Q: What does r2SCAN give for an H atom (neighbours In at 1.79 Å (which has 5 O); nearest O at 2.59 and 2.78 Å) at interstitial H (charge -1; as H on metal; nearest metals In at 1.8 Å, Ga at 2.8 Å, In at 3.1 Å, In at 3.1 Å and Zn at 3.2 Å) in amorphous InGaZnO4 of low density (4.75 g/cm³) (remark: such values missed their lab check, which had only other elements; a learned potential made the glass; usually not the lowest form at this charge)?
A: The quadrupole coupling C_Q of ²H is 0.046 MHz and the field-gradient asymmetry η is 0.07.